Simulation summary

According to r2SCAN+rVV10, Sr$_{4}$PdBi$_{8}$ (Pmm2, No. 25) has a minimum Pd–Bi interatomic distance of 2.72 angstrom, a NN Bi–Bi separation of 3.15 angstrom and a minimum Sr–Bi interatomic distance of 3.42 angstrom.

According to r2SCAN, Ni4Pd5 (Immm) has a stiffness matrix element C$_{44}$ of 99.9 GPa, a stiffness matrix element C$_{55}$ of 99.8 GPa and a stiffness matrix element C$_{66}$ of 52.0 GPa.

According to r2SCAN, ScPdAgAl (F$\bar{4}$3m, No. 216) has an ε$_{1}$ at 633 nm of -6.7 and an imaginary dielectric function ε$_{2}$(633 nm) of 7.6.

At the r2SCAN level, FrSmO2 (R-3m) (remark: 4f levels left out) shows an energy above the convex hull of 2 meV atom⁻¹, a mass per unit volume of 8.28 g/cm3 and a SOC-corrected formation energy of -2.721 eV atom⁻¹.

At the r2SCAN level, Zn$_{3}$Ti$_{2}$O$_{7}$ (Cmc2$_{1}$, No. 36) shows a hole effective mass along the c axis of 3.1 m0, an effective mass of holes in the a direction of 3.2 m0 and an effective mass of holes in the b direction of 7.0 m0.

According to r2SCAN, Eu$_{2}$AmTaO$_{6}$ (P2$_{1}$/c, No. 14) has a formation energy per atom of -3.26 eV atom⁻¹.

According to r2SCAN shifted to the HSE06 gap+SOC, K$_{2}$BaPa$_{2}$O$_{7}$ (I4/mmm, No. 139) has a refractive index extrapolated to infinite wavelength of 1.85, an optical dielectric constant of 3.41, an index of refraction at 589 nm of 1.88, an optical anisotropy Δn in the long-wavelength limit of 0.043, a birefringence at a wavelength of 589 nm of 0.044 and a ν$_{d}$ of 40.

At the r2SCAN+SOC level, kesterite Ag₂ZnGeS₄ (I4̄, #82) shows a valence-band spin splitting of 4 meV, a VB spin-splitting coefficient α of 0.09 eV Å and a SOC-induced conduction-band spin splitting of 0.00 meV.

At the r2SCAN+rVV10 level, C$_{16}$H$_{2}$Br$_{2}$F$_{10}$N$_{4}$ (P$\bar{1}$, No. 2) shows a mean Bader atomic volume of carbon of 7.2 Å³, a mean Bader atomic volume of hydrogen of 6.1 Å³, a mean Bader atomic volume of nitrogen of 15.6 Å³, a mean Bader atomic volume of bromine of 33.5 Å³ and a mean Bader atomic volume of fluorine of 14.5 Å³.

At the r2SCAN level, Sr$_{2}$MgSbO$_{6}$ (Fm$\bar{3}$m, No. 225) shows a net spin moment of 0.10 μB per atom.

According to r2SCAN, Y$_{6}$Ni$_{13}$Al$_{4}$ (Im$\bar{3}$m, No. 229) has an interband ε$_{2}$ at 0.5 eV of 82, an interband ε$_{2}$ at 0.75 eV of 55, an interband ε$_{2}$ at 1 eV of 46, an interband ε$_{2}$ at 1.25 eV of 25, an interband ε$_{2}$ at 1.5 eV of 30 and an interband ε$_{2}$ at 2 eV of 22.

At the r2SCAN+rVV10 level, Cs$_{2}$GdYS$_{4}$ (P$\bar{3}$m1, No. 164) shows a largest local spin moment inside an integration sphere of 6.97 μ_B.

According to r2SCAN, NbWMo$_{3}$ (C2/m, No. 12) has a rigidity modulus of 117 GPa, a Young's modulus of 306 GPa, a Poisson ratio (ν) of 0.30, a mass per unit volume of 11.6 g/cm3, an inverse volume compressibility of 261 GPa and a Ranganathan–Ostoja-Starzewski anisotropy index of 0.26.

According to HSE06, TbPS$_{4}$ (I4$_{1}$/acd, No. 142) (remark: 4f levels left out) has a calculated bandgap energy of 3.22 eV.

According to r2SCAN+rVV10, CsYCoS$_{3}$ (Cmcm, No. 63) has an electron mass parallel to the c-axis of 1.7 m0 and an electron effective mass along the a axis of 3.3 m0.

According to r2SCAN, Zr$_{4}$Co$_{3}$Ni (Pmm2, No. 25) has an electric field gradient (EFG) V$_{zz}$ at nickel nuclei of -3.09 ×10²¹ V/m², a Ni quadrupolar asymmetry parameter η$_{Q}$ of 0.93, a size of the Ni NMR quadrupolar coupling C$_{Q}$ of 12.1 MHz and a Ni NQR frequency ν$_{NQR}$ (highest line) of 6.87 MHz.